Compound, Case, Method, Remark, Result
"Ge(111), with one H on each top Ge atom", "etch step (*Ge)GeF3 + HF(g) → *GeH + GeF4(g) (HF breaking the last Ge-Ge back bond), 1.25 nm² cell", HSE06-D3(BJ)//r²SCAN+rVV10 with a ωB97M-V cluster correction, not checked against measurements, adsorption energy ΔE_ads of the unreacted species (more negative = more strongly bound) -0.32 eV; overall reaction energy (isolated reactants to isolated products) 0.56 eV; reaction energy before product desorption (relative to isolated reactants) 0.41 eV; E_des of the gaseous product 0.16 eV
bare GaAs(110) with an in-plane strain of −3.0%, "reaction PH3(g) → PH2* + H* (dissociative adsorption; PH2 goes to the Ga atom and H to the As atom) at two bonded surface atoms (bare Ga and bare As), 1.27 nm² supercell", ωB97M-V//r²SCAN+rVV10, not checked against measurements, E_ads of the unreacted molecule (negative = bound) -0.76 eV; reaction energy relative to the separated reactants -0.45 eV